First-principles data

| Formula | System | Functional | Remark | Result |
|---|---|---|---|---|
| non-crystalline InGaZnO₄ | In atom (neighbours O at 2.09, 2.09, 2.14 and 2.30 Å; H at 1.84 Å; nearest metal Ga at 3.14 Å; 1.84 Å from the defect) at an O vacancy holding one H (charge -1; as H on metal; the missing O was bonded to 1 In, 2 Ga and 1 Zn; nearest metals Ga at 2.0 Å, Zn at 2.0 Å, Ga at 2.2 Å, In at 2.4 Å and Zn at 3.3 Å) | HSE06 ΔSCF on r2SCAN geometries | not checked against measurements; a learned potential made the glass; it may ionize in a larger cell; metals trap two of the electrons, and in HSE06 such forms are almost never as stable as charge +1; without the cell's charged background, about 0.2 eV higher per unit of positive charge | core-level In 3d binding-energy shift (relative to its element's mean in the defect-free film) -0.51 eV |
| amorphous In-Ga-Zn oxide (In:Ga:Zn = 10:1:1) | In atom (with a share of the trapped electrons; neighbours O at 2.08, 2.09, 2.18 and 2.25 Å; nearest metal In at 3.03 Å; 5.25 Å from the defect) at interstitial H (charge -1; as a hydroxyl; nearest metals In at 2.6 Å, In at 2.6 Å, In at 2.8 Å, In at 2.9 Å and In at 3.0 Å) | r2SCAN ΔSCF | not checked against measurements; a learned potential made the glass; it may ionize in a larger cell; metals trap two of the electrons, and in HSE06 such forms are almost never as stable as charge +1; includes a lasting rearrangement of the glass; without the cell's charged background, about 0.2 eV higher per unit of positive charge | core-level In 3d binding-energy shift (relative to its element's mean in the defect-free film) -0.12 eV |
| amorphous In-Ga-Zn-O (In:Ga:Zn = 2:1:3) | In atom (with a share of the trapped electrons; neighbours O at 2.02, 2.23, 2.50 and 2.57 Å; H at 2.39 Å; nearest metal Zn at 2.46 Å; 1.86 Å from the defect) at an O vacancy holding one H (charge -1; as H on metal; the missing O was bonded to 1 In, 1 Ga and 2 Zn; nearest metals In at 1.9 Å, Ga at 1.9 Å, Zn at 2.4 Å, Zn at 2.4 Å and Zn at 3.4 Å) | LAK ΔSCF on r2SCAN geometries | not checked against measurements; a learned potential made the glass; it may ionize in a larger cell; metals trap two of the electrons, and in HSE06 such forms are almost never as stable as charge +1; without the cell's charged background, about 0.2 eV higher per unit of positive charge | core-level In 3d binding-energy shift (relative to its element's mean in the defect-free film) -0.11 eV |
| a-Al₂O₃/a-In₃GaZn₂O₈ stack | In atom (bonded to 4 O at 2.14 to 2.29 Å and 1 Zn at 2.60 Å; 2.2 Å from the defect's centre; 4.6 Å into the amorphous In3GaZn2O8 from the interface) at an O vacancy (charge 0; 2.8 Å into the amorphous In3GaZn2O8 from the interface) in a stack | PBEsol ΔSCF on HSE06 geometries | atoms' shifts narrowly missed their lab check; one small model of the interface; includes a wider rearrangement of the stack | core-level In 3d binding-energy shift (relative to the same atom without the defect) -0.68 eV; initial-state part of the In 3d shift (relative to the same atom without the defect) -0.25 eV; final-state (screening) part of the In 3d shift (relative to the same atom without the defect) -0.43 eV |
| a-InGaO (In:Ga = 3:1) | In atom (neighbours O at 2.16, 2.19, 2.20, 2.21 and 2.25 Å; H at 1.81 Å; nearest metal In at 3.24 Å; 1.81 Å from the defect) at interstitial H (charge -1; as H on metal; nearest metals In at 1.8 Å, In at 2.1 Å, In at 3.1 Å, In at 3.5 Å and In at 3.7 Å) | HSE06 ΔSCF on r2SCAN geometries | not checked against measurements; a learned potential made the glass; usually not the lowest form at this charge; without the cell's charged background, about 0.2 eV higher per unit of positive charge | core-level In 3d binding-energy shift (relative to its element's mean in the defect-free film) -0.61 eV |
| a-InZnO (In:Zn = 1:1) | In atom (neighbours O at 2.11, 2.16, 2.26, 2.30 and 2.38 Å; H at 1.86 Å; nearest metal Zn at 3.18 Å; 1.86 Å from the defect) at an O vacancy holding one H (charge +1; as H on metal; the missing O was bonded to 4 In; nearest metals In at 2.1 Å, In at 2.2 Å, In at 2.8 Å, Zn at 3.2 Å and In at 3.2 Å) | HSE06 ΔSCF on r2SCAN geometries | not checked against measurements; a learned potential made the glass; includes a lasting rearrangement of the glass; without the cell's charged background, about 0.2 eV higher per unit of positive charge | core-level In 3d binding-energy shift (relative to its element's mean in the defect-free film) -0.16 eV |
| a-InZnO (In:Zn = 5:1) | In atom (neighbours O at 2.05, 2.07, 2.09 and 2.11 Å; H at 1.93 Å; nearest metal Zn at 3.11 Å; 1.93 Å from the defect) at interstitial H (charge -1; as H on metal; nearest metals In at 1.9 Å, In at 2.3 Å, Zn at 2.6 Å, Zn at 2.9 Å and In at 3.2 Å) | HSE06 ΔSCF on r2SCAN geometries | not checked against measurements; a learned potential made the glass; usually not the lowest form at this charge; without the cell's charged background, about 0.2 eV higher per unit of positive charge | core-level In 3d binding-energy shift (relative to its element's mean in the defect-free film) -0.80 eV |
| amorphous In-Ga-Zn-O (In:Ga:Zn = 3:1:2) | In atom (with a share of the trapped electrons; neighbours O at 2.11, 2.22, 2.23 and 2.41 Å; nearest metal In at 2.84 Å; 5.45 Å from the defect) at interstitial H (charge -1; as a hydroxyl; nearest metals Ga at 2.4 Å, In at 2.6 Å, Zn at 2.7 Å, In at 2.7 Å and In at 2.9 Å) | LAK ΔSCF on r2SCAN geometries | not checked against measurements; a learned potential made the glass; metals trap two of the electrons, and in HSE06 such forms are almost never as stable as charge +1; includes a lasting rearrangement of the glass; without the cell's charged background, about 0.2 eV higher per unit of positive charge | core-level In 3d binding-energy shift (relative to its element's mean in the defect-free film) -0.09 eV |
| amorphous In-Ga-Zn-O (In:Ga:Zn = 1:3:2) | In atom (neighbours O at 2.09, 2.10, 2.11, 2.17 and 2.18 Å; nearest metal Zn at 2.89 Å), pristine structure from quench run 4 | r2SCAN ΔSCF | not checked against measurements; a learned potential made the glass | core-level In 3d binding-energy shift (relative to its element's mean in the defect-free film) -0.20 eV |
| amorphous In-Ga-Zn-O (In:Ga:Zn = 3:1:1) | In atom (neighbours O at 2.02, 2.03, 2.09 and 2.16 Å; nearest metal In at 3.23 Å; 2.1 Å from the defect) at an O vacancy (charge +2; the missing O was bonded to 3 In; nearest metals In at 2.1 Å, In at 2.2 Å, In at 2.3 Å, In at 3.2 Å and In at 3.3 Å) | HSE06 ΔSCF on r2SCAN geometries | not checked against measurements; a learned potential made the glass; without the cell's charged background, about 0.2 eV higher per unit of positive charge | core-level In 3d binding-energy shift (relative to its element's mean in the defect-free film) 0.49 eV |
| amorphous In-Ga oxide (In:Ga = 1:2) | In atom (with a share of the trapped electrons; neighbours O at 2.14, 2.18, 2.19, 2.22 and 2.38 Å; nearest metal Ga at 2.68 Å; 1.9 Å from the defect) at an O vacancy (charge 0; the missing O was bonded to 2 In and 2 Ga; nearest metals Ga at 1.5 Å, In at 1.9 Å, In at 2.3 Å, Ga at 2.5 Å and Ga at 3.4 Å) | r2SCAN ΔSCF | not checked against measurements; a learned potential made the glass | core-level In 3d binding-energy shift (relative to its element's mean in the defect-free film) -0.64 eV |
| amorphous In-Ga-Zn-O (In:Ga:Zn = 2:1:1) | In atom (with a share of the trapped electrons; neighbours O at 2.11, 2.18, 2.18 and 2.30 Å; nearest metal In at 2.89 Å; 2.71 Å from the defect) at interstitial H (charge -1; as a hydroxyl; nearest metals Ga at 2.4 Å, Ga at 2.7 Å, In at 2.7 Å, Ga at 2.8 Å and Ga at 3.1 Å) | r2SCAN ΔSCF | not checked against measurements; a learned potential made the glass; the structure isn't a minimum in HSE06; it may ionize in a larger cell; metals trap two of the electrons, and in HSE06 such forms are almost never as stable as charge +1; without the cell's charged background, about 0.2 eV higher per unit of positive charge | core-level In 3d binding-energy shift (relative to its element's mean in the defect-free film) -0.34 eV |
| non-crystalline In₂O₃ | In atom (with a share of the trapped electrons; neighbours O at 2.12, 2.19, 2.21 and 2.30 Å; nearest metal In at 2.99 Å; 3.92 Å from the defect) at interstitial H (charge -1; as a hydroxyl; nearest metals In at 2.6 Å, In at 2.7 Å, In at 2.7 Å, In at 3.2 Å and In at 3.2 Å) | LAK ΔSCF on r2SCAN geometries | not checked against measurements; a learned potential made the glass; it may ionize in a larger cell; metals trap two of the electrons, and in HSE06 such forms are almost never as stable as charge +1; includes a lasting rearrangement of the glass; without the cell's charged background, about 0.2 eV higher per unit of positive charge | core-level In 3d binding-energy shift (relative to its element's mean in the defect-free film) -0.60 eV |
| amorphous HfO2 on amorphous InGaZnO4 | In atom (bonded to 6 O at 2.11 to 2.33 Å; 4.5 Å into the amorphous InGaZnO4 from the interface) in a stack | PBEsol ΔSCF on HSE06 geometries | atoms' shifts narrowly missed their lab check; one small model of the interface | core-level In 3d binding-energy shift (relative to the mean line inside the amorphous InGaZnO4) -0.10 eV; initial-state part of the In 3d shift (relative to the mean line inside the amorphous InGaZnO4) -0.15 eV; final-state (screening) part of the In 3d shift (relative to the mean line inside the amorphous InGaZnO4) 0.05 eV |
| amorphous In-Ga-Zn-O (In:Ga:Zn = 4:2:3) | In atom (with a share of the trapped electrons; neighbours O at 2.09, 2.21, 2.23, 2.35 and 2.44 Å; nearest metal In at 2.84 Å; 2.16 Å from the defect) at an O vacancy (charge 0; the missing O was bonded to 2 In and 2 Zn; nearest metals In at 1.7 Å, In at 2.2 Å, Zn at 2.2 Å, Zn at 2.6 Å and In at 3.4 Å) | HSE06 ΔSCF on r2SCAN geometries | not checked against measurements; a learned potential made the glass | core-level In 3d binding-energy shift (relative to its element's mean in the defect-free film) -0.22 eV |
| amorphous In-Ga-Zn oxide (In:Ga:Zn = 4:1:1) | In atom (with a share of the trapped electrons; neighbours O at 2.13, 2.16, 2.18 and 2.23 Å; nearest metal Zn at 3.03 Å; 1.96 Å from the defect) at an O vacancy (charge 0; the missing O was bonded to 3 In and 1 Zn; nearest metals Zn at 1.9 Å, In at 2.0 Å, In at 2.1 Å, In at 2.3 Å and In at 3.7 Å) | r2SCAN ΔSCF | not checked against measurements; a learned potential made the glass; it may ionize in a larger cell | core-level In 3d binding-energy shift (relative to its element's mean in the defect-free film) -0.48 eV |
| amorphous In-Ga-Zn oxide (In:Ga:Zn = 2:2:1) | In atom (neighbours O at 2.13, 2.21, 2.23, 2.26 and 2.31 Å; H at 1.82 Å; nearest metal In at 3.06 Å; 1.82 Å from the defect) at interstitial H (charge -1; as H on metal; nearest metals In at 1.8 Å, In at 2.1 Å, Ga at 3.3 Å, Zn at 3.4 Å and In at 3.6 Å) | HSE06 ΔSCF on r2SCAN geometries | not checked against measurements; a learned potential made the glass; usually not the lowest form at this charge; without the cell's charged background, about 0.2 eV higher per unit of positive charge | core-level In 3d binding-energy shift (relative to its element's mean in the defect-free film) -0.22 eV |
| amorphous In-Zn oxide (In:Zn = 1:3) | metal with a share of the trapped electrons at an O vacancy holding one H (charge -1; with two electrons trapped on metals) | LAK ΔSCF on r2SCAN geometries | not checked against measurements; a learned potential made the glass; without the cell's charged background, about 0.2 eV higher per unit of positive charge; most sites may ionize in a larger cell; some sites include a lasting rearrangement of the glass; most sites are probably less stable than at charge +1 | core-level In 3d binding-energy shift (relative to its element's mean in the defect-free film, mean over 5 sites where that is In) -0.42 eV; core-level In 3d binding-energy shift (relative to its element's mean in the defect-free film, lowest of 5 sites where that is In) -0.71 eV; core-level In 3d binding-energy shift (relative to its element's mean in the defect-free film, highest of 5 sites where that is In) -0.13 eV; core-level Zn 2p binding-energy shift (relative to its element's mean in the defect-free film, mean over 10 sites where that is Zn) 0.05 eV; core-level Zn 2p binding-energy shift (relative to its element's mean in the defect-free film, lowest of 10 sites where that is Zn) -0.37 eV; core-level Zn 2p binding-energy shift (relative to its element's mean in the defect-free film, highest of 10 sites where that is Zn) 0.48 eV |
| a-InGaO (In:Ga = 1:1) | In atom (neighbours O at 2.05, 2.09, 2.16, 2.22 and 2.23 Å; nearest metal In at 3.29 Å; 1.92 Å from the defect) at an O vacancy (charge +2; the missing O was bonded to 3 In; nearest metals In at 1.9 Å, In at 2.3 Å, In at 2.4 Å, In at 3.1 Å and Ga at 3.2 Å) | HSE06 ΔSCF on r2SCAN geometries | not checked against measurements; a learned potential made the glass; without the cell's charged background, about 0.2 eV higher per unit of positive charge | core-level In 3d binding-energy shift (relative to its element's mean in the defect-free film) 0.17 eV |
| amorphous In-Ga-Zn-O (In:Ga:Zn = 2:1:2) | In atom (neighbours O at 2.10, 2.18, 2.26 and 2.28 Å; H at 1.73 Å; nearest metal Zn at 3.05 Å; 1.73 Å from the defect) at an O vacancy holding two H (charge 0; as two H on metals; the missing O was bonded to 1 In, 1 Ga and 2 Zn; nearest metals Zn at 2.0 Å, Zn at 2.0 Å, Ga at 2.5 Å, In at 2.8 Å and Zn at 3.1 Å) | r2SCAN ΔSCF | not checked against measurements; a learned potential made the glass; includes a lasting rearrangement of the glass | core-level In 3d binding-energy shift (relative to its element's mean in the defect-free film) -0.06 eV |
| a-InZnO (In:Zn = 2:1) | In atom (with a share of the trapped electrons; neighbours O at 2.09, 2.11 and 2.18 Å; nearest metal In at 3.06 Å; 2.81 Å from the defect) at interstitial H (charge -1; as a hydroxyl; nearest metals Zn at 2.5 Å, Zn at 2.6 Å, In at 2.6 Å, In at 2.6 Å and In at 2.8 Å) | r2SCAN ΔSCF | not checked against measurements; a learned potential made the glass; it may ionize in a larger cell; metals trap two of the electrons, and in HSE06 such forms are almost never as stable as charge +1; includes a lasting rearrangement of the glass; without the cell's charged background, about 0.2 eV higher per unit of positive charge | core-level In 3d binding-energy shift (relative to its element's mean in the defect-free film) -0.14 eV |
| amorphous In-Ga-Zn-O (In:Ga:Zn = 1:1:2) | In atom (neighbours O at 2.06, 2.10, 2.31 and 2.32 Å; H at 1.72 Å; nearest metal Zn at 3.08 Å; 1.72 Å from the defect) at an O vacancy holding one H (charge +1; as H on metal; the missing O was bonded to 2 In and 2 Zn; nearest metals In at 1.9 Å, Zn at 2.5 Å, In at 2.6 Å, Zn at 3.0 Å and Zn at 3.4 Å) | LAK ΔSCF on r2SCAN geometries | not checked against measurements; a learned potential made the glass; without the cell's charged background, about 0.2 eV higher per unit of positive charge | core-level In 3d binding-energy shift (relative to its element's mean in the defect-free film) 0.21 eV |
| amorphous In-Ga-Zn-O (In:Ga:Zn = 1:4:1) | In atom (neighbours O at 2.06, 2.11, 2.14, 2.20, 2.28 and 2.62 Å; nearest metal Ga at 3.01 Å), pristine structure from quench run 2 | r2SCAN ΔSCF | not checked against measurements; a learned potential made the glass | core-level In 3d binding-energy shift (relative to its element's mean in the defect-free film) -0.45 eV |